Calculated properties

Within PBEsol, LiBC [P6$_3$/mmc] is found to have an electron effective mass of 0.18 electron masses.